First-principles data

revPBE predicts that cubic Cr<sub>3</sub>Si (trichromium silicide) (Fm-3m) ((110) in-plane biaxial strain of +2%) (remark: doubtful) has a total magnetic moment per atom of 0.49 μ_B/atom. rVV10 gives trigonal H<sub>2</sub>FeO<sub>2</sub> (P-3m1) a calculated electronic band gap of 0.24 eV. MACE-MPA-0 (machine-learned potential) predicts that orthorhombic Pt<sub>3</sub>Zn<sub>5</sub> (Pmm2) ((001) in-plane biaxial strain of -0.75%) has a ΔE vs. the undeformed cell of 0.925 meV per atom and a mean in-plane stress σ<sub>∥</sub> (positive = tensile) of -1.352 GPa. PBEsol gives tetragonal Sr<sub>2</sub>SbF (P4/mmm) (remark: doubtful: the gap is so narrow that the bands may be crossed or inverted) a calculated smallest direct gap of 0.034 eV. LDA gives ZrTe2 (P-3m1) (+2% biaxial strain in the (0001) plane) a DOS near E<sub>F</sub> (about ±0.2 eV) of 0.294 states/eV per atom, a mean carrier speed at the Fermi energy of 4.698 10⁵ m/s, a ΔE vs. the undeformed cell of 6.229 meV per atom and a mean in-plane stress σ<sub>∥</sub> (positive = tensile) of 1.751 GPa. SevenNet-l3i5 (machine-learned potential) gives tetragonal MnCo<sub>7</sub> (P4/mmm) a volume per atom of 11.1 Å³/atom. r²SCAN+rVV10 predicts that rhombohedral PbSi<sub>4</sub>C<sub>3</sub>Ge<sub>2</sub> (R3m) (P = 2 GPa) has a (V − V<sub>0</sub>)/V<sub>0</sub> of -2.127 %. HSE06@PBE gives trigonal Zn3SSeTe (P3m1, no. 156) a calculated smallest direct gap of 1.099 eV. HSE06@PBE gives tetragonal TaSbO<sub>5</sub> (I4mm) a calculated electronic band gap of 3.80 eV. PBEsol predicts that monoclinic Ga<sub>3</sub>Al<sub>5</sub>N<sub>3</sub>As<sub>5</sub> (Cm) has an a-axis length of 23.38 Å, a unit-cell parameter b of 3.811 Å, a cell length c of 6.635 Å, a ρ<sub>calc</sub> of 4.277 g/cm^3, an average distance from each atom to its closest neighbor of 2.145 Å and a lattice angle β of the conventional cell of 92.03 degrees. rev-vdW-DF2 predicts that orthorhombic AlB<sub>2</sub>P<sub>3</sub> (Cmcm) (P = 8 GPa) has a volume per atom of 13.0 Å³/atom. PBE+U gives rhombohedral Cs<sub>2</sub>Ni<sub>3</sub>ZrF<sub>12</sub> (R-3m) a volume per atom of 17.1 Å³/atom.